Calculated properties

Within r²SCAN, ordered Hf0.5Zr2.5In2 in P4/mmm, tetragonal is found to have an unscreened free-carrier plasma energy ħω_p of 4.17 eV, a minimum unscreened plasma energy over polarizations of 2.43 eV, a ħω of the lowest plasmon of 14.42 eV, a fraction of incident sunlight absorbed by an opaque specimen of 45 %, a visible light transmittance of a 10 nm film of 27 % and an energy width ΔE of the hyperbolic window of 0.00 eV.
Within r²SCAN, Cu4InGa in C2/m is found to have an unscreened free-carrier plasma energy ħω_p of 7.27 eV, a minimum unscreened plasma energy over polarizations of 6.28 eV, a ħω of the lowest plasmon of 12.80 eV, a localized surface plasmon resonance quality factor −ε1/ε2 at 633 nm of 0.31, a fraction of incident sunlight absorbed by an opaque specimen of 28 % and a visible light transmittance of a 10 nm film of 22 %.
Within r²SCAN, AuPd8Ca3 in R3m, rhombohedral is found to have an unscreened free-carrier plasma energy ħω_p of 3.72 eV, a minimum unscreened plasma energy over polarizations of 3.39 eV, a ħω of the lowest plasmon of 9.15 eV, a localized surface plasmon resonance quality factor −ε1/ε2 at 633 nm of 0.42, a fraction of incident sunlight absorbed by an opaque specimen of 38 % and a visible light transmittance of a 10 nm film of 31 %.
Within r²SCAN, Sc2Rh3Sn in P-3m1 is found to have an unscreened free-carrier plasma energy ħω_p of 3.75 eV, a minimum unscreened plasma energy over polarizations of 3.58 eV, a ħω of the lowest plasmon of 13.49 eV, a fraction of incident sunlight absorbed by an opaque specimen of 49 %, a visible light transmittance of a 10 nm film of 35 % and an energy width ΔE of the hyperbolic window of 0.00 eV.